PBEsol run on orthorhombic ZrPdSi (Pnma), neutral Zr vacancy, 24-atom simulation cell finished: calculated gap between filled and empty levels = 0.000 eV
r²SCAN+rVV10 run on hexagonal InGaSTe (P-6m2), neutral Te-on-S antisite, 32-atom simulation cell finished: calculated gap between filled and empty levels = 0.000 eV
PBEsol run on orthorhombic In3GaP3Sb (Amm2), neutral native Ga interstitial, 32-atom simulation cell finished: calculated gap between filled and empty levels = 0.000 eV
HSE06 run on Li3NbO4 (I-43m), Ni substituting for Li, 1 in 12 finished: calculated gap between filled and empty levels = 1.830 eV, net spin moment of the cell = 1 μB, largest spin moment on one atom = 0.970 μB